Simulation summary

At the DFT (r2SCAN) level, CuLiCs<sub>2</sub>H<sub>4</sub> (Fddd, #70) (remark: has imaginary modes; without LO-TO splitting) shows a highest zone-center phonon of 1352 cm-1.

According to r2SCAN+U, Mn<sub>3</sub>ZnF<sub>8</sub> (C222, #21) has a mean phonon frequency (Zn) of 185 cm-1, a mean phonon frequency (Mn) of 196 cm-1 and a mean phonon frequency (F) of 271 cm-1.